Calculated properties

r2SCAN+rVV10 run on hydroxylated m-HfO2(-111) with 2.3 terminal OH, 2.3 bridging OH and 2.3 H2O per nm², surface Hf atom (bonded to 7 O, and to F of the adsorbate; 2.4 Å below the adsorbate-free surface's top heavy atom) beside intact adsorbed MoF6, coverage 0.76 per nm² (remark: a bond of the surface opens) finished: shortest Hf–O bond length = 1.99 angstrom, maximum Hf–O bond length = 2.41 angstrom, length of the Hf-F bond to the adsorbed species = 2.40 angstrom